DFT results

LiO6Pb2Ti (I4/m, no. 87) | PBEsol | electronic density of states near the Fermi level (within about 0.2 eV): 0.318 states/eV per atom
Ag3C (P6322) | r²SCAN | electronic density of states near the Fermi level (within about 0.2 eV): 0.623 states/eV per atom
nickel(II) oxide (P3m1, no. 156) | r²SCAN | electronic density of states near the Fermi level (within about 0.2 eV): 0.381 states/eV per atom | spin polarization around the Fermi energy: -99.98 % | largest single-site spin moment (m_max): 1.657 μ_B [lab value: NiO (phase not stated): ordered moment 1.9 μB (for Ni, antiferromagnetic ordered phase)]
AlCd4GaPd2 (P-6m2, no. 187), -1.2% (0001) biaxial strain | r2SCAN+rVV10 | electronic density of states near the Fermi level (within about 0.2 eV): 0.200 states/eV per atom
Nb2PdS6 (C2/m, no. 12), at 1 GPa | r2SCAN+rVV10 | electronic density of states near the Fermi level (within about 0.2 eV): 0.143 states/eV per atom
NpCo2Si2 (I4/mmm) | MVS (remark: not the ground state; doubtful) | electronic density of states near the Fermi level (within about 0.2 eV): 0.984 states/eV per atom | spin polarization around the Fermi energy: 22.68 % | largest single-site spin moment (m_max): 3.169 μ_B
MoCo3Si4 (R3), -1.5% biaxial strain in the (10-10) plane | PBEsol | electronic density of states near the Fermi level (within about 0.2 eV): 0.748 states/eV per atom | ΔE vs. the undeformed cell: 6.616 meV/atom | mean in-plane stress (negative in compression): -6.022 GPa
Ir2P2Y (P4/nmm, no. 129) | LDA | electronic density of states near the Fermi level (within about 0.2 eV): 0.348 states/eV per atom
Ta2V3W (R-3m, no. 166), +2% (11-20) biaxial strain | r2SCAN+D3(BJ)-ATM (remark: doubtful: the average over energy may be far from the value at the Fermi level itself, and can even change the other way) | electronic density of states near the Fermi level (within about 0.2 eV): 0.481 states/eV per atom
GaZr (Cmcm, no. 63), lattice fixed to that of ZrSi | r2SCAN+SOC | electronic density of states near the Fermi level (within about 0.2 eV): 0.537 states/eV per atom | mean Fermi speed: 4.534 10⁵ m/s
GeIrRu3Si2Zr2 (Amm2, no. 38) | SCAN | electronic density of states near the Fermi level (within about 0.2 eV): 0.448 states/eV per atom
HfNbS3Te (P3m1) | r²SCAN (remark: doubtful) | electronic density of states near the Fermi level (within about 0.2 eV): 0.497 states/eV per atom
NbRh2Zn (I4/mmm, no. 139), +1.8% [001]/[110] shear strain | LDA | electronic density of states near the Fermi level (within about 0.2 eV): 0.379 states/eV per atom | mean Fermi speed: 5.528 10⁵ m/s
BiGa2Mg5 (I4/mmm, no. 139), -0.8% (001) biaxial strain | r2SCAN+rVV10 | electronic density of states near the Fermi level (within about 0.2 eV): 0.375 states/eV per atom
Cu4NiRu5 (P3m1, no. 156) | PBEsol | electronic density of states near the Fermi level (within about 0.2 eV): 1.002 states/eV per atom | spin polarization around the Fermi energy: 0.09 %
CuLa2Sn6 (Amm2, no. 38), +2% (001) biaxial strain | vdW-DF-C09 | electronic density of states near the Fermi level (within about 0.2 eV): 0.307 states/eV per atom